Computed values

## tetragonal Pb2NbRuO6 (space group P4/mmm), under biaxial strain of -2.25% in the (001) plane
MACE-MPA-0 (machine-learned potential) results
E(ε) − E(0): 11.88 meV per atom
avg. in-plane stress (+ = tension): -6.542 GPa

## tetragonal KLaSn2O6 (space group I-42m), under biaxial strain of -2.25% in the (001) plane
MACE-MPA-0 (machine-learned potential) results
E(ε) − E(0): 11.19 meV per atom
avg. in-plane stress (+ = tension): -6.094 GPa

## rhombohedral ordered ZnSe0.5Te0.5 (space group R3m), under biaxial strain of +1% in the (0001) plane
PET-OMat-S (machine-learned potential) results
E(ε) − E(0): 1.677 meV per atom
avg. in-plane stress (+ = tension): 0.977 GPa

## tetragonal LiInO2 (space group I41/amd), +1% strain applied along the [001] axis
PET-OMAD-S (machine-learned potential) results
E(ε) − E(0): 0.283 meV per atom
uniaxial tensile stress (negative in compression): 0.766 GPa

## orthorhombic CuGaSTe (space group I212121), under biaxial strain of -2.4% in the (010) plane
DFT-PBE results
E(ε) − E(0): 6.461 meV per atom
avg. in-plane stress (+ = tension): -1.822 GPa

## SiGe (space group Ama2), -1.6% uniaxial strain along [100]
DFT-r2SCAN results
E(ε) − E(0): 2.859 meV per atom
uniaxial tensile stress (negative in compression): -2.613 GPa

## rhombohedral InGaZnO4 (space group R3m), uniaxially strained by +3% along [0001], zero transverse strain
DFT-PBEsol results
E(ε) − E(0): 7.583 meV per atom
uniaxial tensile stress (negative in compression): 7.205 GPa

## monoclinic Mg3Zn5S4Se4 (space group Pm), -0.75% strain applied along the [010] axis
MACE-MPA-0 (machine-learned potential) results
E(ε) − E(0): 0.268 meV per atom
uniaxial tensile stress (negative in compression): -0.498 GPa